Calculated properties

*CH₃CH₂CH₂C → *CH₃CH₂CHC + *H on the Al/Sc-terminated Al₃Sc(111) facet by harmonic transition-state theory on rev-vdW-DF2 (remark: this method missed its lab check on barriers) -> 200 °C forward rate constant, log10(k/s⁻¹) 9.1, 300 °C forward rate constant, log10(k/s⁻¹) 9.9, 400 °C forward rate constant, log10(k/s⁻¹) 10.5, log10 of the reverse reaction rate per site in s⁻¹ at unit coverages and 300 °C 6.2